{"compound": "bare Co(0001)", "system": "reaction F* + BF2* → BF3 (ligand's removal by a reducing agent's fragment; following BF3 → BF2* + F*; the grafted B is bonded to two Co of the surface), 0.84 nm² cell", "method": "r2SCAN+rVV10", "QTAIM (Bader) charge of the reacting B atom at the transition state [e]": 1.68, "QTAIM (Bader) charge of the reacting F atom at the transition state [e]": -0.73}
{"compound": "clean Rh(111)", "system": "band of the Rh-O stretch of O bonded to C and Rh (one mode per cell) at the reacting site after the step CoCp(CO)2 → Co(C5H5)(CO)* + CO*, 1.0 nm² cell", "method": "r2SCAN+rVV10", "remark": "the product may have lower forms", "average length of the stretching bonds [Å]": 2.185, "Cartesian force constant of the bonded pair projected onto the bond axis [eV/Å²]": 4.3, "weight of the assigned motion in the band [%]": 73}
{"compound": "amorphous Ga-Zn oxide (Ga:Zn = 1:1)", "system": "Ga atom (neighbours O at 1.83 and 1.89 Å; H at 1.56 Å; nearest metal Zn at 2.54 Å; 1.56 Å from the defect) with the most spin in its sphere at an O vacancy with one H 2.5 Å away (charge 0; as H on metal; the missing O was bonded to 1 Ga and 2 Zn; the metals nearest to the vacant site are Ga at 1.6 Å, Zn at 1.7 Å, Zn at 2.3 Å, Ga at 3.2 Å and Ga at 3.4 Å)", "method": "HSE06 on r2SCAN geometries", "remark": "not checked against measurements; a learned potential made the glass; this method's Ga and In couplings were 30 to 70% too small in two measured radicals; the isotropic part lacks core polarization; this form is never the stable one in HSE06", "⁶⁹Ga isotropic HFC constant [MHz]": 693, "smallest-magnitude principal component of the ⁶⁹Ga HFC tensor [MHz]": 611, "intermediate-magnitude principal component of the gallium-69 hyperfine interaction [MHz]": 615, "largest-magnitude principal value of the ⁶⁹Ga hyperfine tensor [MHz]": 854}
{"compound": "the reaction Cu(hfac)(vtms)* → Cu(hfac)* + vtms* on Al-terminated θ-CuAl2(001) precovered with 13.7 H per nm²", "system": "1.83 nm² cell, hfac: hexafluoroacetylacetonate, vtms: vinyltrimethylsilane, SiC5H12", "method": "harmonic transition-state theory on r2SCAN+rVV10//rev-vdW-DF2", "remark": "the same calculation in rev-vdW-DF2 missed its lab check on clean surfaces' barriers; the surface itself rearranges; the layer rearranges into a higher form than its reference, and a lower one may exist; it may split as it lands; the barrier may be far too high, as the path may not begin at the reactant's lowest pose; the saddle has no imaginary mode on a rigid slab; may include a further rebuilding of the surface; may be too fast, as any rise to the separated fragments isn't counted; further bonds break past the saddle", "base-10 logarithm of the forward reaction rate constant in s⁻¹ at 200 °C": -0.5, "base-10 logarithm of the forward reaction rate constant in s⁻¹ at 300 °C": 1.8, "base-10 logarithm of the forward reaction rate constant in s⁻¹ at 400 °C": 3.4}
{"compound": "reaction Ti(N(CH3)2)2Cl2* → Ti(N(CH3)2)2Cl* + Cl* on Al-terminated γ-TiAl(110) precovered with 5.8 C2H5 per nm²", "system": "1.37 nm² cell", "method": "optB88-vdW//rev-vdW-DF2", "remark": "the same calculation in rev-vdW-DF2 missed its lab check on clean surfaces' barriers; the surface itself rearranges; the barrier may be too high, as the path starts above the reactants' lowest state; the program warned about an electronic state; the layer rearranges into a higher form than its reference, and a lower one may exist; may include a further rebuilding of the surface", "barrier height from the adsorbed reactant to the transition state [eV]": 1.26}
{"compound": "the reaction Ni(CH2CHCH2)(Cp)* → Ni(Cp)* + CH2CHCH2* on Ni/Si-terminated NiSi(111) precovered with 1.9 (Cp) per nm²", "system": "1.54 nm² cell", "method": "optB88-vdW//rev-vdW-DF2", "remark": "the same calculation in rev-vdW-DF2 missed its lab check on clean surfaces' barriers; the clean surface was searched harder than the layer; DFT didn't follow the whole path; the clean surface's cell may differ in width; it binds differently on the clean surface", "ΔE_TS relative to the clean surface (gas-phase reference for both) [eV]": -0.44}
{"compound": "bare tetragonal SrTiO3(001), TiO2-ended", "system": "ordered monolayer of the amine C6H7N (R-NH2 → RNH2*, R = phenyl), 3.3 molecules per nm², 1 per cell", "method": "rev-vdW-DF2", "remark": "this kind of calculation missed its lab check; such tilts were far too large", "cant angle of the chains from the surface normal [degrees]": 68}
{"compound": "amorphous Ga2O3", "system": "O atom (bonded to 3 Ga; 3.10 Å from the defect) at an O vacancy with one H 3.0 Å away (charge -1; as H on metal; the missing O was bonded to 3 Ga; the metals nearest to the vacant site are Ga at 1.0 Å, Ga at 1.8 Å, Ga at 2.5 Å, Ga at 3.0 Å and Ga at 3.2 Å)", "method": "r2SCAN", "remark": "such values missed their lab check; a learned potential made the glass; metals trap two of the electrons; includes a lasting rearrangement of the glass", "¹⁷O quadrupole coupling constant (C_Q) [MHz]": 3.45, "EFG asymmetry parameter η": 0.49}
{"compound": "the reaction Al(CH3)2* + RuCl2(CO)3* → Al(CH3)2Cl* + RuCl(CO)3* on Ru(0001)", "method": "harmonic transition-state theory on optB88-vdW//rev-vdW-DF2", "remark": "the same calculation in rev-vdW-DF2 missed its lab check on barriers; a ligand is bound by another atom than usual; only an estimate, as no saddle converged", "log10 of the reverse rate constant in s⁻¹ at 300 °C, per site at unit coverages": 8.6}
{"compound": "clean RuAl(110) slab", "system": "surface Al atom (bonded to 6 Ru and 4 Al, and to 2 C and Co of the adsorbate; 0.2 Å below the adsorbate-free surface's top heavy atom) beside intact adsorbed dicobalt hexacarbonyl tert-butylacetylene, coverage 1.00 per nm²", "method": "r2SCAN+rVV10", "remark": "partly dissociated, with a bond stretched by over 18%; at best metastable, as a reacted form is lower", "d_min(Al–Ru) [Å]": 2.45, "longest Al–Ru bond length [Å]": 2.71, "shortest Al-Al bond distance [Å]": 2.84, "Al-Al bond length (max) [Å]": 3.01, "shortest surface–adsorbate Al–C distance [Å]": 2.26, "largest Al(surface)–C(adsorbate) bond distance [Å]": 2.37}
{"compound": "amorphous GaZnO_x (Ga/Zn = 1/5)", "system": "O atom (neighbours Zn at 1.94 Å (which has 4 O), Zn at 2.01 Å (4 O), Zn at 2.02 Å (4 O), Zn at 2.03 Å (4 O)), defect-free, quenched sample 4, 1 eV broadening, energy scale calibrated to ZnO's measured peak", "method": "r2SCAN with half a core hole", "remark": "not checked against measurements; a learned potential made the glass", "peak absorption cross section at the oxygen K edge (1st peak out of 2) [Mb]": 1.17, "maximum cross-section σ_max of O K-edge absorption peak 2 of 2 [Mb]": 0.69}
{"compound": "MoN", "space_group": "Pnma", "system": "Cl migration by the interstitial mechanism, at rest Cl takes a site of N and pushes that atom out, in the slowest direction, along [001]", "method": "PBEsol + harmonic transition-state theory on rescaled r2SCAN geometries and vibrations", "remark": "not checked against measurements; the small cell strains the interstitial, raising its energy; the small cell strains the saddle, raising its energy; an unconverged hop may be higher; a lower path may have been missed; most of the impurity would be trapped at vacancies, so a measured diffusivity would be lower", "log10 of the diffusion coefficient in m²/s at 100 °C": -78.0, "log10 of the diffusion coefficient in m²/s at 400 °C": -46.0, "log10 of the diffusion coefficient in m²/s at 800 °C": -31.3, "apparent activation energy of the diffusion coefficient at 400 °C [eV]": 5.30, "log₁₀ of the diffusivity prefactor in m²/s at 400 °C": -6.4}
{"compound": "the product complex of the gas-phase ligand exchange RhH2Cl + BH3 → RhH3 + BH2Cl", "system": "singlet", "method": "ωB97X-D3(BJ)", "entropy with respect to the infinitely separated reactants (298 K, 1 bar) [J/(mol K)]": -145.5, "d(Rh–B) of the additional bond between the reactants [Å]": 2.02, "Mayer bond order (MBO) of the additional Rh–B bond linking the reactants": 0.73, "d(Rh–H) of the additional bond between the reactants [Å]": 1.93, "Mayer bond order (MBO) of the additional Rh–H bond linking the reactants": 0.22, "q_Hirshfeld (first reactant fragment) [e]": 0.07}
{"compound": "wurtzite GaN", "space_group": "P63mc", "system": "In on Ga's site next to Si on Ga's site, charge +1, atom: N with 1 Si at 1.76 Å, 2 Ga at 1.99 to 2.00 Å and 1 In at 2.15 Å, 1.8 Å from the defect", "method": "r2SCAN", "ground-state partial charge on nitrogen from Bader analysis [e]": -1.85, "change in N Bader charge relative to the perfect crystal [e]": -0.24}
{"compound": "α-quartz silica", "system": "germanium–copper defect pair (Ge_{Si}–Cu_{i}), charge 0, spin 1/2, about C1 symmetry, nucleus: O with 2 Si at 1.65 to 1.66 Å and 1 Cu at 1.98 Å, 1.98 Å from the atom with the most spin", "method": "r2SCAN on HSE06 geometries", "remark": "this charge is never the stable one; the sign means little, as η is near 1", "¹⁷O quadrupole coupling constant [MHz]": 4.63}
{"compound": "PH(ads) → H(ads) + P(ads) on the Mo/Si-terminated (110) surface of the tetragonal phase of MoSi2", "method": "RPBE//rev-vdW-DF2", "remark": "the saddle is mainly another motion than the bond's breaking", "barrier height from the adsorbed reactant to the transition state [eV]": 0.18}
{"compound": "2H-molybdenum diselenide", "space_group": "P63/mmc", "system": "lithium-on-molybdenum substitution", "method": "r2SCAN+rVV10 with HSE06 band edges", "remark": "a further charge may be stable", "minimum stable charge state [e]": -2}
{"compound": "cubic NiSi2 (nickel disilicide)", "space_group": "Fm-3m", "system": "manganese-on-nickel substitution, rich limits set by the pure elements or spontaneous vacancies, ignoring other compounds", "method": "r2SCAN", "remark": "not checked against measurements", "Mn impurity formation energy in the Ni-rich limit, referenced to bulk Mn [eV]": -0.97, "Mn impurity formation energy in the Si-rich limit, referenced to bulk Mn [eV]": -1.31}
{"compound": "substitutional Zn on an Hf site near the amorphous HfO2/amorphous InGaZn4O7 interface", "system": "1.0 Å into the amorphous HfO2 from interface 2, at a site bonded to 7 O", "method": "HSE06", "remark": "one site in one model; includes a wider rearrangement of the stack; involves a charge at which the stack's own anions bond to each other; not converged with the cell's size; this method missed its lab check", "E_t − E_v (+2/0), a-InGaZn4O7 [eV]": 1.55, "E_CBM(a-InGaZn4O7) − ε(+2/0) [eV]": 0.92, "E_t − E_v (+2/0), a-HfO2 [eV]": 1.54, "E_CBM(a-HfO2) − ε(+2/0) [eV]": 4.01}
{"compound": "interstitial oxygen near the interface between amorphous HfO2 and the underlying amorphous In3GaZn2O8", "system": "5.4 Å into the amorphous In3GaZn2O8 from interface 2, bonded to 2 O at charge +2, bonded to 2 In + 1 Zn at charge -2", "method": "HSE06", "remark": "one site in one model; its depth differs with its charge; this method missed its lab check", "isotropic O-17 hyperfine coupling constant of the atom with the largest spin density, charge state +1 [MHz]": -50.6}
{"compound": "OH-terminated α-Al2O3(0001) with 15.3 bridging OH nm⁻²", "system": "band of the antisymmetric deformation of CH3 bonded to N (mixed with the antisymmetric deformation of CH3 bonded to Si; 4 modes per cell) at the reacting site before the step O-H* + O-SiMe2(NMe2)* → (O)2SiMe2* + HNMe2 (earlier: SiMe2(NMe2)2 binds at O-H and loses NMe2 as HNMe2), 1.4 nm² cell", "method": "rev-vdW-DF2", "remark": "such values missed their lab check in r2SCAN+rVV10", "intensity-weighted average harmonic wavenumber [1/cm]": 1449}
{"compound": "tetragonal ordered Mg0.5Zn0.5Se", "space_group": "P-4m2", "system": "lanthanum-on-zinc substitution, an ordered alloy", "method": "r2SCAN+rVV10", "remark": "this charge state isn't settled", "nearest-neighbour La–Se distance, charge state 0 [Å]": 2.95, "Δr(La) from the lattice site, q = 0 [Å]": 0.03}
{"compound": "tetragonal WSi2 (tungsten disilicide)", "space_group": "I4/mmm", "system": "freestanding [100]-oriented nanowire, 2.04 nm in diameter,, 78 atoms per repeat, as W26Si52, 300 K, current along the wire", "method": "r2SCAN", "remark": "not checked against measurements; magnetic here, unlike the bulk, perhaps spuriously; functionals differ widely on its moments; its moments gain little, and may vanish with more k-points", "ballistic conductance G_b with E_F shifted by -0.2 eV [G₀]": 13.8, "ballistic conductance G_b with E_F shifted by -0.1 eV [G₀]": 14.2, "ballistic conductance G_b with E_F shifted by +0.1 eV [G₀]": 13.0, "ballistic conductance G_b with E_F shifted by +0.2 eV [G₀]": 10.9}
{"compound": "clean Re(0001)", "system": "ordered monolayer of the phosphonic acid C12H27O3P (R-PO(OH)2 → RPO3H* + ½ H2, R = dodecyl), 3.81 molecules per nm², 1 per cell", "method": "rev-vdW-DF2", "remark": "this kind of calculation missed its lab check; such tilts were far too large", "cant angle of the chains from the surface normal [degrees]": 49}